crystal; symmetry; theory; result
triclinic PtCuGe24Si32P6; P1; DFT (r2SCAN); "mass per unit volume 3.86 g cm⁻³; formation energy with respect to competing phases 85 meV/atom; cohesive energy E_c 4.24 eV atom⁻¹"
Hf3NbO; Pm-3m; r2SCAN+rVV10; "mass per unit volume 12.32 g cm⁻³; formation energy with respect to competing phases 83 meV/atom; cohesive energy E_c 7.05 eV atom⁻¹; density of states at the Fermi level 0.48 per eV per atom"
tetragonal ordered Mg0.8Cd0.2Te; I-4; r2SCAN+rVV10; "mass per unit volume 4.19 g cm⁻³; formation energy with respect to competing phases 2 meV/atom; cohesive energy E_c 3.04 eV atom⁻¹"
Hf3Ni4Ge4; Immm; DFT (r2SCAN); "mass per unit volume 10.94 g cm⁻³; formation energy with respect to competing phases 22 meV/atom; cohesive energy E_c 5.54 eV atom⁻¹; density of states at the Fermi level 0.30 per eV per atom"
tetragonal SrRh2Ge2; I4/mmm; DFT (r2SCAN); "mass per unit volume 7.63 g cm⁻³; formation energy with respect to competing phases -110 meV/atom; cohesive energy E_c 4.93 eV atom⁻¹; density of states at the Fermi level 0.26 per eV per atom"
rhombohedral ordered Hg0.2Cd0.8Te; R3m; DFT (r2SCAN); "mass per unit volume 6.07 g cm⁻³; formation energy with respect to competing phases 1 meV/atom; cohesive energy E_c 2.10 eV atom⁻¹"
orthorhombic SrPdCu; Pnma; DFT (r2SCAN); "mass per unit volume 6.74 g cm⁻³; formation energy with respect to competing phases 66 meV/atom; cohesive energy E_c 3.60 eV atom⁻¹; density of states at the Fermi level 0.35 per eV per atom"
trigonal Y3P2Te; P-3m1; DFT (r2SCAN); "mass per unit volume 5.07 g cm⁻³; formation energy with respect to competing phases 11 meV/atom; cohesive energy E_c 5.41 eV atom⁻¹; density of states at the Fermi level 0.22 per eV per atom"